DFT results

ordered Mo₁.₅W₀.₅Sb₃ (Cm, No. 8) by SOGGA → volume 20.4 Å³/atom
K₂PbSn₂Se₄ (C2/m, No. 12) by mBEEF → volume 31.8 Å³/atom
ordered La₂Cu₃Zn₀.₅Cd₀.₅Sn₄ (I4̄2m, No. 121) by PET-MAD-S 1.6 (machine-learned potential) → volume 22.1 Å³/atom
Zr3MoC2N2 (Cm) by SevenNet-l3i5 (machine-learned potential) → volume 12.2 Å³/atom
ordered Cd₀.₂Zn₀.₈S₀.₄Se₀.₆ (R3m, No. 160) by Stillinger-Weber (force field) → volume 22.6 Å³/atom
Pt2S3Se (P21/m) by HSE06+D3 → volume 19.4 Å³/atom
VCr₂Co₃Rh₂ (C2/m, No. 12) by SevenNet-0 (machine-learned potential) → volume 12.1 Å³/atom
HgZn4Te5 (Imm2) by DFT-PBEsol → volume 29.1 Å³/atom
Rh₂CoSb (I4/mmm, No. 139) by DFT (r2SCAN) → volume 14.6 Å³/atom
W3Mo2S5Se5 (Cm) by MACE-MPA-0+D3(BJ) (machine-learned potential) → volume 18.9 Å³/atom
B₂CSe (I4̄2d, No. 122) by hybrid DFT (HSE06) → volume 9.7 Å³/atom
ordered Zr₁.₇₅Ti₀.₂₅O (P3m1, No. 156) by DFT-PBEsol → volume 15.3 Å³/atom